Simulation summary

mBEEF run on PdPtGe in P63mc finished: mean density of states in a window of roughly ±0.2 eV centred on E_F = 0.334 states/eV per atom
r²SCAN-L run on Mg₃Pt₃In₂ in P6₃/mcm, no. 193, neutral B at an interstitial site (Bᵢ), 32-atom cell, from the pure elements (remark: doubtful: it includes the strain energy of another functional's geometry) finished: ΔE_f = 0.95 eV